Calculations on the Sr-Cu compound SrCu3 (#166) with DFT-r2SCAN yield a volume of 20 Å³/atom.

With DFT-r2SCAN, we obtain for La4Zn5P (P-1) a volume of 25 Å³/atom.

Calculations on RuNbO5 (ruthenium niobium oxide) (#2) with r2SCAN+rVV10 yield a volume of 11 Å³/atom.

Calculations on Cs4Cu3AuTe14Se2 (P1) with r2SCAN+rVV10 yield a volume of 34 Å³/atom.